Computed values

With DFT (r2SCAN), we obtain for La6Mg5Sn (Cmmm) an interband ε_2 at 3 eV of 12 and an interband ε_2 at 5 eV of 4.9.
Calculations on BiZr4As2P (P-6m2, #187) with DFT (r2SCAN) yield an interband ε_2 at 3 eV of 11 and an interband ε_2 at 5 eV of 9.9.
With DFT (r2SCAN), we obtain for Au3SrGe (P4/nmm, #129) an interband ε_2 at 3 eV of 6.8 and an interband ε_2 at 5 eV of 4.6.
Calculations on Rh2FeNp (P4/mmm, #123) with DFT (r2SCAN) yield an interband ε_2 at 0.5 eV of 45, an interband ε_2 at 0.75 eV of 33, an interband ε_2 at 1 eV of 29, an interband ε_2 at 1.25 eV of 25, an interband ε_2 at 1.5 eV of 25 and an interband ε_2 at 2 eV of 21.
With DFT (r2SCAN), we obtain for Zn2Cu4Zr3 (P-3m1, #164) an interband ε_2 at 0.5 eV of 55, an interband ε_2 at 0.75 eV of 48, an interband ε_2 at 1 eV of 40, an interband ε_2 at 1.25 eV of 39, an interband ε_2 at 1.5 eV of 25 and an interband ε_2 at 2 eV of 15.
With DFT (r2SCAN), we obtain for AgCuLaSi2 (I-4m2, #119) an interband ε_2 at 3 eV of 14 and an interband ε_2 at 5 eV of 8.9.
With DFT (r2SCAN), we obtain for Zr3RuGa3 (C2/m) an interband ε_2 at 0.5 eV of 76, an interband ε_2 at 0.75 eV of 39, an interband ε_2 at 1 eV of 31, an interband ε_2 at 1.25 eV of 25, an interband ε_2 at 1.5 eV of 23 and an interband ε_2 at 2 eV of 18.
With r²SCAN+rVV10, we obtain for Bi3Pd2 (R-3c, #167) an interband ε_2 at 0.5 eV of 129, an interband ε_2 at 0.75 eV of 91, an interband ε_2 at 1 eV of 69, an interband ε_2 at 1.25 eV of 52, an interband ε_2 at 1.5 eV of 33 and an interband ε_2 at 2 eV of 17.
With DFT (r2SCAN), we obtain for MnCo2Ge (P4/mmm, #123) an interband ε_2 at 0.5 eV of 30, an interband ε_2 at 0.75 eV of 30, an interband ε_2 at 1 eV of 26, an interband ε_2 at 1.25 eV of 21, an interband ε_2 at 1.5 eV of 19 and an interband ε_2 at 2 eV of 18.
Calculations on ordered SrNi2Ge0.5Si0.5 (P-3m1, #164) with DFT (r2SCAN) yield an interband ε_2 at 0.5 eV of 4.2, an interband ε_2 at 0.75 eV of 3.4, an interband ε_2 at 1 eV of 4.9, an interband ε_2 at 1.25 eV of 9.7, an interband ε_2 at 1.5 eV of 14 and an interband ε_2 at 2 eV of 9.5.
Calculations on SnZn3Au4Ca2 (P-4m2, #115) with DFT (r2SCAN) yield an interband ε_2 at 3 eV of 4.7 and an interband ε_2 at 5 eV of 5.4.
Calculations on Ce3MnBi5 (P63/mcm) with r²SCAN+rVV10 yield an interband ε_2 at 0.5 eV of 44, an interband ε_2 at 0.75 eV of 36, an interband ε_2 at 1 eV of 22, an interband ε_2 at 1.25 eV of 22, an interband ε_2 at 1.5 eV of 24 and an interband ε_2 at 2 eV of 21.
Calculations on NiPd2 (I4/mmm) with DFT (r2SCAN) yield an interband ε_2 at 0.5 eV of 67, an interband ε_2 at 0.75 eV of 48, an interband ε_2 at 1 eV of 38, an interband ε_2 at 1.25 eV of 31, an interband ε_2 at 1.5 eV of 26 and an interband ε_2 at 2 eV of 18.
Calculations on RhY6S5 (C2/m, #12) with DFT (r2SCAN) yield an interband ε_2 at 0.5 eV of 44, an interband ε_2 at 0.75 eV of 35, an interband ε_2 at 1 eV of 25, an interband ε_2 at 1.25 eV of 19, an interband ε_2 at 1.5 eV of 15 and an interband ε_2 at 2 eV of 8.2.
With DFT (r2SCAN), we obtain for Ga2Zn9Ba3 (Immm, #71) an interband ε_2 at 3 eV of 15 and an interband ε_2 at 5 eV of 3.2.
With DFT (r2SCAN), we obtain for T2-phase Nb5GeB2 an interband ε_2 at 3 eV of 17 and an interband ε_2 at 5 eV of 13.